Q: What does r2SCAN+U give for magnesium tantalum vanadium oxide (Mg2TaVO6) (space group R3, no. 146)?
A: The phonon cutoff frequency is 807 cm^-1, the highest LO phonon frequency at Γ is 803 cm^-1, the average phonon wavenumber is 377 cm^-1, the ΘD from the first moment of the phonon DOS is 724 K, the width of the widest forbidden frequency range between phonon bands is 105 cm^-1 and the zero-point vibrational energy is 70.2 meV atom⁻¹.